DFT-r2SCAN gives orthorhombic TaNb11 intermetallic in Immm, No. 71 an a of 4.661 angstrom, a cell length b of 9.385 angstrom, a unit cell dimension c of 9.870 angstrom, a theoretical density of 9.253 g/cm3 and an avg. NN distance r_NN of 2.848 angstrom.